- SiH3(ads) on the mixed Mo–Si termination of tetragonal MoSi2(110): rev-vdW-DF2 shortest bond from adsorbate Si to surface Si 2.33 Å, shortest bond from adsorbate Si to surface Mo 2.62 Å, shortest bond from adsorbate H to surface Mo 1.85 Å, longest Si-H bond length within the adsorbate 1.69 Å
- SiH3SiH2 adsorbed on the Si-terminated NbSi2(10-12) surface: rev-vdW-DF2 (remark: some starts fell apart, so it may be short-lived) shortest bond from adsorbate Si to surface Si 2.31 Å, shortest bond from adsorbate Si to surface Nb 2.61 Å, shortest bond from adsorbate H to surface Nb 1.90 Å, longest Si-H bond length within the adsorbate 1.74 Å, Si-Si bond length within the adsorbate 2.56 Å
- SiOH(ads) on Si-terminated WSi2(112), tetragonal phase: rev-vdW-DF2 shortest bond from adsorbate Si to surface Si 2.34 Å, shortest bond from adsorbate Si to surface W 2.64 Å, O-H bond length within the adsorbate 0.98 Å, O-Si bond length within the adsorbate 1.66 Å
- SiBr2/C54-TiSi2(111) (Si-terminated, Si precoverage 17.6 nm⁻²), supercell area of 1.36 nm²: rev-vdW-DF2 (remark: the surface itself rearranges; the layer rearranges into a lower form than its reference; the layer has a lower arrangement that the search missed; the search may have missed a lower arrangement of the layer) shortest bond from adsorbate Si to surface Si 2.39 Å, longest Br-Si bond length within the adsorbate 2.27 Å
- SiFI2 adsorbed on the Si-terminated NiSi2(111) surface: rev-vdW-DF2 shortest bond from adsorbate Si to surface Si 2.35 Å, F-Si bond length within the adsorbate 1.61 Å, Si-I bond length within the adsorbate 2.48 Å